Computed values

Crystal	Symmetry	Theory	Remark	Energy relative to the C2/m structure [meV/atom]
cubic diamond (carbon)	-	r²SCAN	-	-229.7
cupric sulfide (CuS)	P63mc, #186	TM	doubtful	25.03
SnSi2	Fm-3m, #225	GFN1-xTB (tight binding)	-	888.8
trizinc diantimonide (Zn3Sb2)	R-3c, #167	PET-OMAD-S (machine-learned potential)	-	42.58
SbSe2	Pa-3	r2SCAN+rVV10	doubtful: it includes the strain energy of another functional's geometry	226.3
LaO2	P42/mnm, #136	RPA@r2SCAN	doubtful: a missing or small moment may come from starting with too little spin, or none	530.4
germanium oxide (GeO2)	I41/amd, #141	optPBE-vdW	-	-57.48
AsS2	Pa-3, #205	LDA (VWN)	doubtful: it includes the strain energy of another functional's geometry	240.4